DFT results

According to GGA-PBE, Si2Sb2O (I4/mmm) has a lattice parameter a of 5.135 Å, a c-axis length of 10.37 Å, a mass per unit volume of 3.835 g/cm^3 and a mean nearest-neighbour distance of 2.081 Å.
According to GGA-PBEsol, Fe$_4$Co$_3$Ni (Cmmm) has a lattice parameter a of 5.579 Å, a lattice parameter b of 11.04 Å, a c-axis length of 2.848 Å, a mass per unit volume of 8.685 g/cm^3, a mean nearest-neighbour distance of 2.419 Å and a shortest bond length from Fe to its first coordination sphere of 2.416 Å.